DFT results

When a Sr2SnGeTe4(111) slab (P2/m) (top layer Sr2SnGeTe4, then Sr2SnGeTe4) is calculated with r2SCAN+rVV10, the direction-averaged surface stress (tensile positive) is 0.0 N/m.
When a self-trapped hole in FeSbSe (P21/c) is calculated with DFT (r2SCAN) (remark: no self-trapped carrier was found), the trapping energy is 0.00 eV.
When InGaAlSb3 (Imm2) is calculated with r2SCAN+rVV10 with HSE06 band edges, the Fermi-level limit for hole doping measured upward from the top of the valence band is -0.73 eV and the n-type pinning energy below the conduction band minimum is -0.20 eV.
When a random alloy of Co0.75Zn0.25TiO3 (R-3) is calculated with hybrid DFT (HSE06), the theoretical band gap is 3.66 eV.